Computed values

Within DFT-PBEsol, the band of the rock of CH3 bonded to Si (the highest in wavenumber of 3 such; 3 modes per cell) at the reacting site after the step O-H* + SiMe3(NMe2) → O-SiMe3* + HNMe2 on InGaZnO<sub>4</sub> (amorphous, surface OH: 6.9 nm⁻²) (lateral cell size 1.2 nm²) (remark: such values missed their lab check in r2SCAN+rVV10; one small patch, and a learned potential made the glass; the product may have lower forms) is found to have a harmonic wavenumber (intensity-weighted mean) of 818 cm-1. the gas-phase dissociative ionization e⁻ + Mo(CO)5(py) → Mo(CO)4(py)⁺ + CO + 2 e⁻ (py: pyridine) was studied in B2GP-PLYP-D3(BJ)//ωB97X-D3(BJ) (remark: not checked against measurements), where its thermochemical threshold energy at 0 K equals 8.91 eV. Within DFT-PBEsol, a single Mo adatom on 3% biaxially tensile-strained Ti(0001) (remark: not checked against measurements; functionals disagree on its spin) is found to have a barrier for exchange with a surface atom of 0.236 eV. Within r2SCAN with HSE06 band edges, interstitial Si in ZrO2 in Pca21 (in the growth that favours it most, with chemical potentials relative to the elements of -0.07 eV for Si) (remark: a lower state may be missing; not checked against measurements) is found to have a formation energy with Fermi level at valence band top (charge -1) of 10.67 eV and a formation energy with Fermi level at valence band top (charge -2) of 15.56 eV. Within r2SCAN ΔSCF on r2SCAN+rVV10 geometries, a Si atom (in H5Si2; bonded to 2 H and Si, and to O of the surface) of reacted Si2H6 (split into H5Si2 (on Hf and O) and H (on Hf)) on bare, unpassivated (001) surface of the monoclinic polymorph of HfO<sub>2</sub> (coverage 0.95 × 10¹⁴ cm⁻²) (remark: not checked against measurements; the surface is metastable, as it has a lower form; other products may be lower) is found to have a core-level Si 2p3/2 binding-energy shift (relative to Si bonded to 3 H and Si in gaseous Si2H6) of 0.47 eV, an initial-state part of the Si 2p3/2 shift (relative to Si bonded to 3 H and Si in gaseous Si2H6) of 1.81 eV and a final-state (screening) part of the Si 2p3/2 shift (relative to Si bonded to 3 H and Si in gaseous Si2H6) of -1.34 eV. Within HSE06 on r2SCAN geometries, BP:Be (F-43m, N_Be = 6.7×10²⁰ cm⁻³, 1.56% of B sites) (periodic charge-neutral doping, pristine r2SCAN lattice constants, SOC not included) (remark: this method missed its lab check) is found to have an optical effective mass of the holes of 0.409 m_e and a unscreened plasma energy of 1.50 eV. Within HSE06 on r2SCAN geometries, an In atom (bonded to 6 O; 3.68 Å from the defect) at interstitial H (charge -1; as a hydroxyl; nearest metals Zn at 2.5 Å, In at 2.5 Å, Zn at 2.6 Å, In at 2.7 Å and Zn at 2.7 Å) in amorphous indium zinc oxide with an atomic In:Zn ratio of 1:3 (remark: such values missed their lab check, which had only other elements; a learned potential made the glass; it may ionize in a larger cell; metals trap two of the electrons, and in HSE06 such forms are almost never as stable as charge +1) is found to have a quadrupole coupling C_Q of ¹¹⁵In of 139 MHz. Y on Ga's site at the perfect basal screw dislocation in GaN in P63mc (Burgers vector 1/3⟨11-20⟩, line along ⟨11-20⟩, core structure: shuffle set, in the middle of a six-membered ring, one defect per 12.7 Å of line) was studied in DFT-r2SCAN (remark: this method missed its lab check in Si), where its binding energy to the dislocation (positive if they attract, Fermi level 0.16 eV above the valence band) equals 1.73 eV and its binding energy to the dislocation (positive if they attract, Fermi level 2.15 eV above the valence band) equals 1.73 eV. Within r2SCAN+rVV10, the etch step (*Ge)(*Si)(*SiH)GeH + HF(g) → (*Ge)(*Si)GeHF + *SiH2 (HF breaking the Ge-Si dimer bond) on Si0.5Ge0.5(100)-(2×1), with one H on each dimer atom (at the Ge that starts bonded to H at 1.54, Si at 2.40, Si at 2.46 and Ge at 2.44 Å, whose 2.46 Å bond breaks, 1.22 nm² cell) (remark: one random arrangement of the alloy) is found to have a zero-point correction to the activation barrier (from the adsorbed state) of -0.07 eV, a zero-point correction to the transition-state energy (relative to the separated reactants) of -0.03 eV, a zero-point correction to the adsorption energy before reaction of 0.05 eV and a zero-point correction to the reaction energy (from the separated reactants to the product) of 0.02 eV. Within RPBE on r2SCAN geometries, zirconium diffusion by exchange with a vacancy in cubic RuTi in Pm-3m (starting from Zr_Ru + V_Ru, lowest-energy pair with Zr moved to the Ti site) (remark: not checked against measurements; a structure wasn't relaxed in its final electronic state; an upper bound; activation energies built on it missed their lab check) is found to have a migration barrier (in all three dimensions) of 4.28 eV. the reaction Mo((CH3)3CN)2(N(CH3)2)2* → Mo((CH3)3CN)2(CH3NCH2)(N(CH3)2)* + H* on Si-terminated tetragonal MoSi2(112) precovered with 3.6 I per nm² (simulation cell of 1.65 nm² in the surface plane) was studied in r2SCAN+rVV10//rev-vdW-DF2 (remark: the same calculation in rev-vdW-DF2 missed its lab check on clean surfaces' barriers; any barrier to entering the layer is left out), where its energy of the transition state relative to the gas-phase reactant equals -1.40 eV. Within DD-r2SCAN, C on Si's site next to Hf on Si's site in beta-Si3N4 in P63/m (in its lowest form at each charge) (remark: not checked against measurements) is found to have a transition level above valence band (0/-1) of 3.97 eV, a pressure coefficient of the transition level's height above the valence band (0/-1) of 8 meV/GPa and a pressure coefficient of the transition level's depth below the conduction band (0/-1) of 6 meV/GPa. Within HSE06 on r2SCAN geometries, an In atom (bonded to 5 O at 2.10 to 2.16 Å) in amorphous In-Ga-Zn-O (In:Ga:Zn = 2:3:1) (quenched structure 6, no defects) (remark: such values missed their lab check, which had only other elements; a learned potential made the glass) is found to have a quadrupole coupling C_Q of ¹¹⁵In of 122 MHz. Within DFT-r2SCAN, an O atom (bonded to 3 Ga; 2.28 Å from the defect) at interstitial H (charge -1; as a hydroxyl; nearest metals Ga at 2.3 Å, Ga at 2.3 Å, Ga at 2.4 Å, Ga at 2.5 Å and Ga at 2.9 Å) in amorphous Ga2O3 (remark: not checked against measurements; a learned potential made the glass; metals trap two of the electrons; includes a lasting rearrangement of the glass; without the cell's charged background, about 0.2 eV higher per unit of positive charge; with the core hole its sign may differ) is found to have an initial-state O 1s binding-energy shift (relative to its element's mean in the defect-free film) of 0.44 eV and an initial-state O 1s binding-energy shift (relative to the same atom without the defect) of 0.04 eV. Within HSE06 on r2SCAN+rVV10 geometries, wz-AlN:Ga,Y with 8.33% Ga and 8.33% Y as percentages of all cation sites (stress-free, one Al<sub>40</sub>Ga<sub>4</sub>Y<sub>4</sub>N<sub>48</sub> SQS, homogeneous ferroelectric reversal along the path through the layered-hexagonal nonpolar reference) is found to have a calculated band gap (at the transition state) of 3.9 eV. Within DFT-HSE06, hafnium substituting for gallium (HfGa) in tetragonal AlGaSb<sub>2</sub> in P-4m2 (ordered alloy, chemical potentials referenced to the elemental phases) (remark: a hybrid suits this metal reservoir poorly; not checked against measurements) is found to have a formation energy with Fermi level in mid gap of 1.42 eV, a most stable charge with Fermi level in mid gap of 1 e, a formation energy with Fermi level at valence band top (charge +1) of 0.87 eV and a formation energy with Fermi level at valence band top (charge 0) of 1.67 eV. Within r2SCAN on HSE06 geometries, Y on Hf's site next to Y on Hf's site in HfSiO4 in I41/amd (charge 0, spin 1, about C2h symmetry, nucleus: O with 1 Si at 1.60 Å and 2 Hf at 2.13 to 2.29 Å, 2.67 Å from the atom with the most spin, mean of 4 alike) (remark: the sign means little, as η is near 1) is found to have a quadrupole coupling eQVzz/h of ¹⁷O of 2.08 MHz. the gas-phase oxygen atom transfer reaction IrH(CO)<sub>3</sub> + N<sub>2</sub>O → IrH(O)(CO)<sub>3</sub> + N<sub>2</sub> was studied in CCSD(T)//ωB97X-D3(BJ) (remark: the same calculation in ωB97M-V missed its lab check on transition metals' reaction enthalpies; a species has a lower, rearranged form), where its reaction enthalpy at 298 K equals -102.6 kJ/mol. Within PBEsol ΔSCF on r2SCAN geometries, an O atom (bonded to 1 Hf at 1.97 Å and 2 Mo at 1.98 to 2.08 Å; 3.0 Å from the defect's centre; 1.3 Å outside the electrode's outer plane) at interstitial O (3.8 Å into the monoclinic HfO2(010) from the electrode's outer plane) in a stack of sandwich of m-phase HfO<sub>2</sub>(010) between molybdenum (110) slabs (oxygen content raised by 5.6 atoms per nm²) (remark: atoms' shifts narrowly missed their lab check; one small model of the interface; includes a wider rearrangement of the stack; atoms move off their sites; the shift's zero is unsure by a few tenths of an eV) is found to have a core-level O 1s binding-energy shift (relative to the mean line 3 to 5.5 Å from the metal in the monoclinic HfO2(010) without the defect) of -0.52 eV, an initial-state part of the O 1s shift (relative to the mean line 3 to 5.5 Å from the metal in the monoclinic HfO2(010) without the defect) of 0.22 eV and a final-state (screening) part of the O 1s shift (relative to the mean line 3 to 5.5 Å from the metal in the monoclinic HfO2(010) without the defect) of -0.74 eV. A top Mg atom (originally bonded to 5 F) carrying 1 CF3COO (the surface has 1 F fewer) on MgF2(110) (1.58 nm² cell) was studied in r2SCAN+rVV10, where its Bader charge of the Mg atom equals 1.79 e, its total Bader charge of the ligands equals -0.89 e, its outward displacement of the Mg atom equals 0.14 Å, its length of the Mg atom's shortest bond to the surface equals 1.99 Å and its number of the Mg atom's remaining bonds to the surface equals 5. Argon trapped by the hafnium vacancy in cubic hafnium nitride in Fm-3m (Ar adjacent to 6 N and 12 Hf) was studied in DFT-r2SCAN (remark: not checked against measurements; the small cell strains the interstitial, raising its energy), where its binding energy of interstitial Ar to the vacancy (positive if they attract, without zero-point energy) equals 7.99 eV and its binding energy of interstitial Ar to the vacancy (positive if they attract, with zero-point energy) equals 8.00 eV. Within HSE06 on r2SCAN+rVV10 geometries, O-deficient, Zn-doped monoclinic Hf<sub>0.5</sub>Zr<sub>0.5</sub>O<sub>2</sub> (P21/c), 3.12% of cation sites holding Zn and 1.56% of O sites empty for charge neutrality (lattice-matched to the polar phase's (001) plane under 0% biaxial strain, own minimum-energy orientation, cation disorder from a single Zr<sub>16</sub>Hf<sub>15</sub>ZnO<sub>63</sub> SQS) (remark: not checked against measurements) is found to have a highest filled level relative to the polar Pca21 film's (aligned at the anions) of -0.12 eV and a lowest empty level relative to the polar Pca21 film's (aligned at the anions) of 0.15 eV. Within B3LYP-D4/C-PCM, the first transition state in the aqueous oxidation of the Si-H bond of SiF3-H by H2O2 with HF (3 further explicit waters, etchant at 1 mol/L, its parts already together, multistep oxidation; at this point: Si-O forms and H transfer) is found to have a Si-H distance (bond to the leaving group) of 1.456 Å, a magnitude of the imaginary frequency of 93 cm-1, a Si-O distance (forming bond) of 2.105 Å and an angle between the forming bond and the bond to the leaving group of 82 degrees. scandium and phosphorus co-doped tetragonal-phase HfO<sub>2</sub> (P42/nmc), at 3.12% and 3.12% of cation sites, respectively (σ = 0, single SQS configuration, Hf<sub>30</sub>ScPO<sub>64</sub>) was studied in DFT-r2SCAN (remark: the same calculation in r2SCAN+rVV10 missed its lab check; the tetragonal cell is distorted, and is tetragonal only on average; the cell is held, and may deform if free; linear only in small fields), where its mean static permittivity (at fixed strain) equals 44.5, its lowest principal static permittivity (at fixed strain) equals 21.1, its middle principal static permittivity (at fixed strain) equals 51.6 and its highest principal static permittivity (at fixed strain) equals 60.7. The reaction Sn* + N2H4(g) → Sn(N2H4)* at a top Sn atom (originally bonded to 6 F) on SnF<sub>4</sub> (001) surface (lateral cell area of 1.65 nm²) was studied in rev-vdW-DF2//r2SCAN+rVV10 (remark: not checked against measurements), where its reaction energy of the ligand's uptake equals -1.90 eV. the V_GaH_2 complex near the Al<sub>2</sub>SiO<sub>5</sub>/GaN(0001) interface (3.5 Å from the Al<sub>2</sub>SiO<sub>5</sub>/Ga-face GaN(0001) interface (interface 1), on the GaN side) was studied in DFT-HSE06 (remark: one site in one model; a metastable level; includes a wider rearrangement of the stack; an unsure charge correction; a broken-symmetry spin state; this method missed its lab check), where its transition level above valence band of GaN (+2/+1) equals 1.63 eV. The bismuth–sulfur complex (BiSi–SSi) in diamond cubic silicon in Fd-3m (overall spin moment 0 μB when the defect charge is +1, 1 μB when it is 0) was studied in DD-r2SCAN (remark: it has rearranged away from the named sites; from an extrapolated curve; such barriers missed their lab check, and real ones can be far lower), where its classical capture barrier from the configuration-coordinate curves (electron capture at charge +1) equals 0.15 eV. Within harmonic transition-state theory on r2SCAN+rVV10//rev-vdW-DF2, the ALD surface step HCOOH* + F* → HCOO* + HF* on Ru(0001) with 11.8 nm⁻² of preadsorbed F (simulation cell of 1.02 nm² in the surface plane) (remark: the same calculation in rev-vdW-DF2 missed its lab check on clean surfaces' barriers; an adsorbed state may be short-lived; only an estimate, as no saddle converged) is found to have a log10 of the backward rate constant in s⁻¹ (300 °C, per site at unit coverages) of 3.3. Within HSE06-D3(BJ)//r2SCAN+rVV10, the reaction H* + H* → H2(g) (recombinative desorption) at facing atoms of two dimer rows (Ge-H and Sn-H) on Ge(001) surface with a 2×1 surface unit cell and H termination (2.56 nm² slab cell) (remark: r2SCAN+rVV10 missed its lab check on barriers) is found to have an activation barrier of 1.80 eV and a reverse barrier (from the adsorbed products) of 0.46 eV. Within rev-vdW-DF2//r2SCAN+rVV10, N<sub>2</sub>H<sub>4</sub> on the (101) surface of α-cristobalite SiO<sub>2</sub> carrying 4.9 F atoms per nm² (adsorbed as the whole molecule, 0.61 per square nanometre) (remark: not checked against measurements) is found to have an adsorption energy (negative if bound) of -0.49 eV. Within r2SCAN+rVV10, an α-In<sub>2</sub>Se<sub>3</sub>-type monolayer of AlGaSe<sub>2</sub>Te with Se-Al-Te-Ga-Se stacking from the bottom (the polar form is the one with its fourfold metal below, in a form with one fourfold metal, as in the reversed form, but sheared, on its own relaxed lattice) (remark: not checked against measurements; rough, as the gap is nearly or fully closed; the gap closes away from the polar form, so it's sensitive to the k-mesh; the polar form is unstable) is found to have an energy relative to the polar form of -236.62 meV per 5-atom cell. Within transition-state theory on PBEsol, an isolated C adatom on Pd(100) (remark: the same calculation in r2SCAN+rVV10 missed its lab check on barriers; the saddle lies beneath the surface) is found to have a rate per path of hopping in the easiest direction (25 °C) of 5.5e-09 s⁻¹, a rate per path of hopping in the easiest direction (100 °C) of 0.00010 s⁻¹, a rate per path of hopping in the easiest direction (250 °C) of 7.2 s⁻¹ and a rate per path of hopping in the easiest direction (400 °C) of 3500 s⁻¹.